Simulation summary

r2SCAN+D3(BJ) predicts that a two-dimensional structure of TiBi (space group P4/nmm) (1 monolayer) has a cleavage energy of 0.55 J/m².
r2SCAN+D3(BJ) gives a two-dimensional structure of In2GaTeSe2 (space group Cm) (2 ML) a cleavage energy of 0.28 J/m².
PET-OMAD-S+D3(BJ) (machine-learned potential) predicts that a two-dimensional structure of Sn2SSe3 (space group P2/m) (1 monolayer) has a cleavage energy of 0.56 J/m².
rVV10 gives a sheet of GaBNP (space group C2/m) (2 layers) a cleavage energy of 0.51 J/m².